Calculated properties

an antiparallel bilayer of CdCl2 on SnSe2 with its upper layer shifted 5/12 of the cell's long diagonal from AbC CbA stacking (strain-matched to a common lattice, stacking letters run upward with anion sites capitalized, AbC AcB falls at 1/3) was studied in r2SCAN+rVV10 (remark: not checked against measurements), where its energy measured from that of the AbC AcB stacking sequence equals 7.87 meV per unit cell, its distance from the top atomic plane of the lower layer to the bottom atomic plane of the upper layer equals 3.198 Å and its potential step (top vacuum minus bottom vacuum) equals 61.5 mV.
Within DFT-r2SCAN, a nearest-neighbor As<sub>Si</sub>–F<sub>C</sub> pair in 4H-SiC (4H polytype, charge +2, on the C site with 4 Si at 1.89 Å and the Si site with 4 C at 1.89 to 1.90 Å, atom: F with 2 Si at 1.83 to 1.84 Å, part of the defect) is found to have a ground-state q<sub>Bader</sub>(F) of -0.98 e.
Within LAK on r2SCAN geometries, a Zn atom (bonded to 4 O; 3.18 Å from the defect) at interstitial H (charge -1; as a hydroxyl; nearest metals Zn at 2.5 Å, Zn at 2.5 Å, In at 2.7 Å, Ga at 2.7 Å and Zn at 3.2 Å) in amorphous In-Ga-Zn-O (In:Ga:Zn = 2:1:3) (remark: such values missed their lab check; a learned potential made the glass; it may ionize in a larger cell; metals trap two of the electrons, and in HSE06 such forms are almost never as stable as charge +1) is found to have a zinc-67 quadrupolar coupling C_Q of 23.7 MHz.
Within LDA + Kubo-Greenwood on PBEsol geometries, random substitution of aluminum by zinc in tetragonal CuAl<sub>2</sub> [I4/mcm] (6.2 defects per 100 lattice sites, i.e. 9% of the Al sublattice, static lattice, directionally averaged) (remark: may be somewhat high, as the method gives the perfect crystal a resistivity too) is found to have a residual resistivity ρ<sub>0</sub> of 3.6 uOhm cm and a residual resistivity per unit defect concentration of 0.58 μΩ cm per % of sites.
Within r2SCAN+rVV10, a single V adatom on TiN(111), with a full layer of O in the places of the next N (remark: functionals disagree on its spin; an idealized termination) is found to have a shortest distance to an O atom at the transition state of the lowest-barrier hop of 1.92 Å, a vertical distance above the clean surface's outermost atom at the saddle of the minimum-barrier hop of 1.35 Å, a QTAIM (Bader) charge at the saddle point of the lowest-barrier hop of 1.38 e and a size of the adatom's Hirshfeld spin moment at the activated state of the easiest hop of 2.82 Bohr magnetons.
Within HSE06 on r2SCAN geometries, an O atom (bonded to 4 In; to 3 In without the defect; 2.33 Å from the defect) at an O vacancy with one H 3.7 Å away (charge -1; as H on metal; the missing O was bonded to 3 In; the metals nearest to the vacant site are In at 1.9 Å, In at 2.0 Å, In at 2.4 Å, In at 2.7 Å and Zn at 4.0 Å) in indium zinc oxide (amorphous, 5 In per 1 Zn) (remark: such values missed their lab check; a learned potential made the glass; the structure isn't a minimum in HSE06; it may ionize in a larger cell; metals trap two of the electrons, and in HSE06 such forms are almost never as stable as charge +1; the sign means little, as η is near 1) is found to have a ¹⁷O quadrupolar coupling constant C_Q of 2.69 MHz.
a single substitutional Sc impurity in the surface plane of Pd(111) was studied in rev-vdW-DF2, where its vertical offset of Sc above the highest atoms of the clean substrate equals 0.01 Å, its Sc displacement from the ideal lattice site equals 0.01 Å, its r(Sc–nearest Pd) equals 2.74 Å, its Sc Bader charge equals 1.52 e and its maximum host-atom displacement Δr<sub>max</sub> equals 0.04 Å.
a Pca2_1 Hf<sub>0.5</sub>Zr<sub>0.5</sub>O<sub>2</sub> (101) slab in vacuum (8 cation layers) (polar axis along c, alternating Hf and Zr planes, 3 HCl adsorbed per 37 Å² surface cell on each side) was studied in r2SCAN+rVV10 (remark: not checked against measurements; it may have no barrier to the lower form; only metastable), where its out-of-plane distance between metal-ion layers 7 and 8, numbered from the positively poled face equals 1.916 Å.